First-principles data

Q: What does r²SCAN+rVV10 give for Na2YGaI6 (space group R3)?
A: The mean Bader charge on sodium atoms is 0.87 e, the mean Bader charge on yttrium atoms is 1.98 e, the mean Bader charge on gallium atoms is 0.58 e and the mean Bader charge on iodine atoms is -0.72 e.